r²SCAN+D4 predicts that In4Sb3As (space group P-43m, #215) has a mixing energy relative to InSb and InAs in the F-43m structure of 17.51 meV atom⁻¹.

r²SCAN+D4 predicts that In4SbAs3 (space group P-43m) has a mixing energy relative to InSb and InAs in the F-43m structure of 19.95 meV atom⁻¹.